When Al-terminated L12 Al3Sc(100) with 8.2 O atoms per nm², deposited at random and annealed (mean of 2 samples, 134 Å² surface cell) is calculated with r²SCAN, the mean Al–O bond distance across the interface between added atoms and substrate is 1.85 angstrom and the mean Sc–O bond distance across the interface between added atoms and substrate is 2.29 angstrom.
We ran r²SCAN on D022 Al3Hf(112) under a thin melt-quenched SiO2 layer (layer coverage 39 nm⁻², mean over 2 configurations, surface supercell area 116 Å²) (remark: a learned potential made the layer) and found that its mean Al–O bond distance across the interface between added atoms and substrate is 1.89 angstrom, its mean Al–Si bond distance across the interface between added atoms and substrate is 2.69 angstrom, its mean Hf–O bond distance across the interface between added atoms and substrate is 2.17 angstrom and its mean Hf–Si bond distance across the interface between added atoms and substrate is 2.76 angstrom.